1. Zr5TaC6 [C2/m]: DFT-r2SCAN theoretical Eg 0.00 eV
2. Sc3CrO6 [R-3]: r2SCANh theoretical Eg 4.43 eV
3. Al2MgSe4 [I-4]: DFT-HSE06 theoretical Eg 3.78 eV
4. CuZn2InTe2Se2 [C2]: HSE06 with spin-orbit coupling theoretical Eg 1.30 eV
5. MgIn7V7O32S [P1]: r2SCANh theoretical Eg 4.61 eV
6. BiCuMg [F-43m]: HSE06+D3 theoretical Eg 0.00 eV
7. RaBa(O2)2 [P4/nmm]: DFT-HSE06 theoretical Eg 3.92 eV
8. SrCu16Be7SnSi7Te32 [P-42m]: r2SCANh theoretical Eg 0.76 eV
9. Sn4CuNi23Ge2TeSe3 [P4mm]: DFT-r2SCAN theoretical Eg 0.00 eV
10. Nb12TiTl2O33 [Cmmm]: DFT-HSE06 theoretical Eg 3.26 eV
11. Ba3K2Sb3 [P63/mcm]: DFT-HSE06 theoretical Eg 0.00 eV
12. In2Ag2Te3S [C2]: DD-r2SCANH with spin-orbit coupling theoretical Eg 1.05 eV
13. BeZnCd2Se4 [Pmn21]: DFT-HSE06 theoretical Eg 2.19 eV
14. CdCu2GeSe3S [Cm]: DFT-HSE06 theoretical Eg 1.02 eV
15. Hg9Sr3TeS11 [C2]: DFT-HSE06 theoretical Eg 1.74 eV
16. Be4ZnO5 [I-4]: DFT-HSE06 theoretical Eg 6.89 eV
17. Fe2O3 [Cmc21]: DFT-HSE06 theoretical Eg 4.16 eV [experiment: Fe2O3 (α, R-3c): band gap 2.2 eV (pure)]
18. WNa2O4 [P-1]: DFT-r2SCAN theoretical Eg 5.08 eV
19. Zn2LiPCl2 [I-4m2]: DFT-HSE06 theoretical Eg 2.92 eV
20. MoSeCl [P-1]: DFT-HSE06 theoretical Eg 1.39 eV
21. Al3Ru4Mg2 [I4/mmm]: DFT-r2SCAN theoretical Eg 0.00 eV
22. SiC [P42/mnm]: DFT-r2SCAN theoretical Eg 2.45 eV [experiment: SiC (α, P63mc): band gap 3.03 eV (0 K)]
23. Cu2HfSi2S6 [C2]: DFT-r2SCAN theoretical Eg 1.20 eV
24. famatinite Cu3SbS4: HSE06+D3 theoretical Eg 0.88 eV [experiment: band gap 0.74 eV (famatinite, 298 K)]
25. Cd2SiS4 [Fddd]: DFT-r2SCAN theoretical Eg 1.87 eV
26. Au2BaO4 [I41/a], start: r²SCAN: GW (G0W0@r2SCAN) theoretical Eg 3.25 eV
27. TiIn7Sc7PbF48 [P1]: r2SCAN0 theoretical Eg 4.61 eV
28. In14HgGe6S28 [P-1]: r2SCANh theoretical Eg 1.65 eV
29. Cu8Ta2WS12 [I-42m]: r2SCAN+rVV10 theoretical Eg 0.00 eV
30. Ca4As2Se [I-42d]: DFT-HSE06 theoretical Eg 2.40 eV
31. MgLi2O2 [Ibca]: DFT-HSE06 theoretical Eg 5.60 eV
32. Al5Cd6Cu6GeS18 [P1]: r2SCANh theoretical Eg 1.53 eV